Simulation summary

| Crystal | Functional | Remark | Distance to the nearest Ta atom (at its lowest site) [Å] | Height above the clean surface's outermost atom (at its lowest site) [Å] | Bader charge (at its lowest site) [e] | Magnitude of its Hirshfeld spin moment (at its lowest site) [μB] |
|---|---|---|---|---|---|---|
| single Ru adatom on Ta(110) with Ti in a quarter of its top layer | PBEsol | the added element's arrangement is assumed | 2.41 | 1.66 | -0.96 | 0.00 |